Simulation summary

Calculations on CsTlTiF6 [P3m1] with revTPSS (remark: doubtful) yield an average electron effective mass of 7.37 m_e. Calculations on In2Ga2Al3P7 [I-4m2] with DFT (r2SCAN) (remark: doubtful) yield an average electron effective mass of 0.35 m_e. Calculations on cubic PTO (pressure: 8 GPa) with DFT (r2SCAN) yield an average electron effective mass of 0.68 m_e. With DFT (r2SCAN), we obtain for SrBiSbO6 [P312] (pressure: 20 GPa) an average electron effective mass of 0.44 m_e. With DFT (PBEsol), we obtain for SiO2 (silica) [Cc] (pressure: 4 GPa) an average electron effective mass of 0.51 m_e. Experiment gives SiO2 (amorphous) an electron mass of 0.5 m_e (film, tunnelling effective mass, thermally grown thin oxide, Fowler-Nordheim tunnelling). With DFT (PBE), we obtain for half-Heusler TiCoAs [F-43m] an average electron effective mass of 2.88 m_e. Calculations on MgZn3O4 [P3m1] (under biaxial strain of +1% in the (0001) plane) with DFT (r2SCAN) yield an average electron effective mass of 0.24 m_e. With MS2, we obtain for Ge2SnTiO6 [P4/mmm] an average electron effective mass of 0.29 m_e. Calculations on CuBS2 [I-42d] (under biaxial strain of -1.2% in the (001) plane) with GLLB-SC yield an average electron effective mass of 0.44 m_e. With DFT-LDA, we obtain for Al3BP4 [R3m] (using the Al3BAs4 cell parameters) an average electron effective mass of 0.18 m_e. With mBJ, we obtain for Mg2SSe [R-3m] (-1.2% biaxial strain in the (11-20) plane) an average electron effective mass of 0.36 m_e. With DFT (PBE), we obtain for Pb2ZrSnO6 [Pmm2] an average electron effective mass of 0.46 m_e. With DFT-LDA, we obtain for monoclinic NiP2 [C2/c] (-0.8% biaxial strain in the (100) plane) (remark: doubtful: the gap is so narrow that the bands may be inverted) an average electron effective mass of 0.08 m_e. With DFT (PBE), we obtain for Cd3BeZnSeTe4 [C222] an average electron effective mass of 0.09 m_e. Calculations on SiGe [Cm] (+2.4% strain along [010], no Poisson relaxation) with DFT (PBEsol) yield an average electron effective mass of 0.29 m_e. With DFT (r2SCAN), we obtain for Cd3ZnTe2Se2 [Amm2] (-3.6% strain along [001], no Poisson relaxation) an average electron effective mass of 0.10 m_e. Calculations on W2MoO9 [Cmmm] with DFT (PBE) (remark: doubtful: the gap is so narrow that the bands may be inverted) yield an average electron effective mass of 0.23 m_e. With DFT (PBE), we obtain for NaLi7O4 [Cm] (+1% biaxial strain in the (010) plane) an average electron effective mass of 0.65 m_e. Calculations on rock-salt barium selenide (+1.2% [111] uniaxial strain) with DFT (PBEsol) yield an average electron effective mass of 0.40 m_e. Calculations on Li2TaNbO6 [Amm2] (under biaxial strain of +3% in the (100) plane) with DFT (PBE) (remark: doubtful) yield an average electron effective mass of 2.89 m_e. Calculations on HfZrTi2O8 [Amm2] with DFT (PBE) (remark: doubtful) yield an average electron effective mass of 1.02 m_e. With optB88-vdW, we obtain for TaNb2VO10 [Amm2] an average electron effective mass of 1.16 m_e. With WC, we obtain for defect chalcopyrite mercury gallium selenide (under biaxial strain of -3% in the (110) plane) an average electron effective mass of 0.11 m_e. Calculations on matlockite PbFCl (pressure: 6 GPa) with DFT (PBEsol) yield an average electron effective mass of 0.38 m_e.